First-principles data

Li$_{2}$BaGeS$_{4}$ (I$\bar{4}$2m) | r2SCAN | EFG V$_{zz}$ (S): 14.0 ×10²¹ V/m² | asymmetry parameter η of the S EFG tensor: 0.07 | unsigned quadrupole coupling constant (QCC) of S: 23.5 MHz | highest NQR transition frequency for S: 11.8 MHz
Sr$_{2}$CaPt (Cmcm) | r2SCAN+rVV10 | compression modulus: 24 GPa